Simulation summary

DFT (LDA) predicts that a slab cut parallel to the (001) plane of Ca<sub>3</sub>InGa (~8 Å thick ({110} of the parent tetragonal lattice)) has a calculated E<sub>g</sub> of 0.00 eV. BEEF-vdW predicts that a C dopant on a B site (site 6 of 8) in Fe<sub>5</sub>Co<sub>3</sub>B<sub>8</sub> (Pmm2, No. 25) (x_C = 6.25%) has a density of states N(E) averaged over approximately E<sub>F</sub> ± 0.4 eV of 0.680 states/eV per atom, a spin polarization around the Fermi energy of -26.55 %, a total magnetic moment per cell of 8.05 μB and a largest atomic spin magnetic moment of 1.312 μB. HSE06+D3(BJ) predicts that a nanosheet of VSn<sub>2</sub>S<sub>4</sub>Se<sub>2</sub> (C2/m, No. 12) (2L) (remark: doubtful: the cells may differ in a second way, such as a distortion that only some of them made, so their differences needn't come from the stated change) has a calculated E<sub>g</sub> of 0.33 eV. r2SCAN+SOC predicts that the (110) surface of Heusler HfPd2Sn (Fm-3m) (6.9 Å film) has an E<sub>vac</sub> − E<sub>F</sub> of 4.33 eV. DFT-r2SCAN gives HfPd<sub>2</sub>In (P4/mmm, No. 123) a density of states N(E) averaged over approximately E<sub>F</sub> ± 0.4 eV of 0.455 states/eV per atom. DFT-r2SCAN predicts that As substituting for Se in KGaSe2 (C2/c) (1 in 16) has a calculated widest band gap in the vicinity of the Fermi level of 1.779 eV and a calculated HOMO-LUMO gap of 0.824 eV. HISS gives the (110) facet of BaSr<sub>3</sub>Zn<sub>2</sub> (P4mm, No. 99) (thickness t = 5.5 Å) a calculated E<sub>g</sub> of 0.00 eV. DFT-HSE06 gives neutral Mn on the U site in UMnO<sub>4</sub> (Imma, No. 74) (relative to the pure elements, supercell of 24 atoms) (remark: doubtful: it includes the strain energy of another functional's geometry) an energy of formation of 9.40 eV. DFT-HSE06 gives the (110) facet of TiNb (P4/mmm, No. 123) (thickness t = 9.7 Å) (remark: doubtful: it includes the strain energy of another functional's geometry) a γ<sub>surf</sub> of 2.23 J/m2. DFT-HSE06 gives a neutral Al monovacancy (site 7 of 8) in Al<sub>8</sub>PAs<sub>5</sub>Sb<sub>2</sub> (Pm, No. 6) (64 atoms/cell) a calculated widest band gap in the vicinity of the Fermi level of 0.837 eV and a largest atomic spin magnetic moment of 0.359 μB. DFT-HSE06 gives Sc3InAl2N6 (Pm) a calculated widest band gap in the vicinity of the Fermi level of 2.244 eV and a calculated HOMO-LUMO gap of 2.244 eV. HSE12s gives the (100) surface of PdAu4Ag3 (I4/mmm) (6.1 Å film) a density of states N(E) averaged over approximately E<sub>F</sub> ± 0.2 eV of 0.237 states/eV per atom. MACE-MPA-0 (machine-learned potential) predicts that Hf2TaZr3GaBi2 (Amm2) has a Hill shear modulus of 50.91 GPa, a VRH Young's modulus of 131.8 GPa, a frequency of the highest optical mode at Γ in the computed cell of 229.7 cm^-1, a mixing energy relative to Hf<sub>3</sub>Zr<sub>3</sub>GaBi<sub>2</sub> and Ta<sub>3</sub>Zr<sub>3</sub>GaBi<sub>2</sub> in the P-62m structure of 5.275 meV atom⁻¹, an isotropic Poisson ratio (VRH) of 0.294 and a longitudinal wave velocity of the polycrystalline aggregate of 3.982 km s⁻¹. DFT-r2SCAN predicts that Mg<sub>2</sub>VBr<sub>6</sub> (C2/m, No. 12) (remark: doubtful: it includes the strain energy of another functional's geometry) has a formation energy per atom of -1.70 eV per atom. DFT-r2SCAN gives Cd<sub>2</sub>HgZn<sub>2</sub>Se<sub>5</sub> (R3m, No. 160) a cell volume per atom of 26.4 Å3/atom. r2SCAN+D3(BJ) predicts that In<sub>2</sub>Sb<sub>2</sub>Se<sub>3</sub>Te<sub>3</sub> (C2/m, No. 12) has an average interlayer distance d of 9.931 angstrom. mBEEF predicts that Sn<sub>2</sub>Ge<sub>5</sub>Se<sub>3</sub>Te<sub>4</sub> (P1, No. 1) has a calculated HOMO-LUMO gap of 0.110 eV. r2SCAN+SOC predicts that the (100) facet of VGa<sub>3</sub> (I4/mmm, No. 139) (thickness t = 3.7 Å) has a total magnetic moment per atom of 0.66 μB per atom. EAM (force field) predicts that Fe<sub>2</sub>Pt<sub>2</sub>Pd<sub>5</sub> (C2/m, No. 12) has a Hill shear modulus of 63.57 GPa, a VRH Young's modulus of 174.2 GPa, an isotropic Poisson ratio (VRH) of 0.370, a longitudinal wave velocity of the polycrystalline aggregate of 4.741 km s⁻¹, a v<sub>t</sub> (polycrystal) of 2.152 km s⁻¹ and a Debye temperature (elastic) of 300.5 K. DFT-PBEsol predicts that a neutral Te monovacancy (4-fold site) in V<sub>4</sub>AgTe<sub>8</sub> (I-4m2, No. 119) (relative to the pure elements, supercell of 26 atoms) has an energy of formation of 1.93 eV. r2SCAN+D4 gives MgCd<sub>3</sub>Zn<sub>2</sub>S<sub>6</sub> (P31m, No. 157) a cell volume per atom of 22.7 Å3/atom. DFT-PBEsol gives the (101) surface of Fe6Co2N (I4/mmm) (8.2 Å film) a calculated E<sub>g</sub> of 0.00 eV. optB86b-vdW predicts that KAu3Sn3 (Pmmn) has a calculated E<sub>g</sub> of 0.00 eV. DFT-PBEsol gives the (001) facet of ErAgTe<sub>2</sub> (P-42<sub>1</sub>m, No. 113) (thickness t = 9.4 Å) (remark: doubtful) a density of states N(E) averaged over approximately E<sub>F</sub> ± 0.2 eV of 1.655 states/eV per atom.